With a constant relaxation time in r²SCAN with spin-orbit coupling, we obtain for TiSe5 (Cmcm) (temperature: 300) a Seebeck coefficient without doping at 300 K of -11 μV/K.